DFT results

At the r2SCAN+SOC level, Na<sub>2</sub>AuNpO<sub>6</sub> in C2/m, #12 shows a valence-band spin splitting Δ<sub>v</sub> of 0.00 meV, a VB spin-splitting coefficient α of 0.00 eV Å, a spin splitting of the conduction band of 0.00 meV and a conduction-band spin-splitting coefficient α of 0.00 eV Å. At the r2SCAN+rVV10 level, LiBaP in P6<sub>3</sub>/mmc, #194 shows an energy separation between the two highest valence bands of 0.00 eV.